Calculated properties

Task: estimate the r2SCAN shifted to the HSE06 gap + spin-orbit coupling result for K5NpO4(O2)2 (I-4).
Answer: RI at 589 nm (polarization ⊥ c) 1.90 and refractive index n in the crystallographic c direction at λ = 589 nm 2.22

Q: What does r²SCAN give for Co1 Ge2 Sc2 (C2/m, #12)?
A: The density of electronic states at εF is 0.57 per eV per atom.